Simulation summary

m-HfO2, La_{Hf}–Ta_{Hf} center, charge +1, spin 1/2, about C1 symmetry, nucleus: Hf with 7 O at 2.02 to 2.23 Å, 3.12 Å from the atom with the most spin
functional: PBEsol on HSE06 geometries
remark: the isotropic part lacks core polarization
¹⁷⁷Hf isotropic hyperfine parameter a_iso: -7.11 MHz
¹⁷⁷Hf dipolar HFC A_dip (A∥ = A_iso + 2A_dip): -0.28 MHz